formula, symmetry, system, method, remark, E_vac − E_CBM [eV]
Pb2FeBiO6(010) surface, C2/m, 5.7 Å film, hybrid DFT (HSE06), not the ground state, 4.04
KLiS, P4/nmm, "(100) surface, 8.5 Å film", r2SCAN+rVV10, -, 1.30
AlAsO4, P21, "(100) surface, 8.9 Å film", hybrid DFT (HSE06), "doubtful: a missing or small moment may come from starting with too little spin, or none", 7.50
Cs2TeCl4Br2(100) surface, I4/mmm, 3.8 Å film, PBEsol+D3(BJ), -, 3.34
Ba2NiN2(001) surface, I4/mmm, 18.9 Å film, r2SCAN+rVV10, -, 1.00
LaCN2F(100) surface, Cmcm, 7.7 Å film, DFT-LDA, -, 2.35
Cd3Se2Te, Imm2, "(010) surface, 6.6 Å film", hybrid DFT (HSE06), -, 3.74
RaRhF6(11-20) surface, R-3m, 3.8 Å film, hybrid DFT (HSE06), -, 5.93
TlCdCrCl6(11-20) surface, P312, 9.7 Å film, DFT (PBEsol), -, 5.49
Ti2GeO6(110) surface, C2/c, 7.7 Å film, SG4, -, 4.23
Cs2CdAsH(100) surface, P21/m, 14.5 Å film, DFT (PBEsol), -, 0.88
AgF2(100) surface, I4/mcm, 8.3 Å film, HISS+SOC, -, 7.50
RbKMgH4, I4mm, "(100) surface, 10.1 Å film", DFT (PBEsol), -, 0.90
Rb2KRhCl6(10-10) surface, P-3m1, 12.1 Å film, hybrid DFT (HSE06), -, 2.75
Sc2InAlN4(110) surface, P4mm, 6.7 Å film, r2SCAN+D3(BJ), -, 2.50
KAg2PSe4, I-42m, "(100) surface, 6.8 Å film", MS0, -, 3.16
FeSeS(010) surface, P21/c, 11.0 Å film, DFT (r2SCAN), -, 4.78
Pt4S3Se5, Pm, "2D sheet, 1 layer", r2SCAN-L, doubtful, 4.28
BaAg2Te2(010) surface, Pnma, 9.2 Å film, DFT (PBEsol), -, 3.17
K2AuAgO4(010) surface, Amm2, 6.4 Å film, DFT (PBEsol), -, 3.97
Sr2HfTe4(010) surface, Pbam, 13.1 Å film, DFT (r2SCAN), -, 3.61
alpha-Sn(311) surface, Fd-3m, "9.9 Å film, hydrogen-capped", r2SCAN+rVV10, -, 3.98
CsHg2GaSe4, -, "(001)-oriented film, about 9 Å thick (on the ordered crystal's own axes)", vdW-DF, -, 3.38
LaTaN2O(010) surface, P21/m, 3.9 Å film, DFT (PBEsol), -, 1.66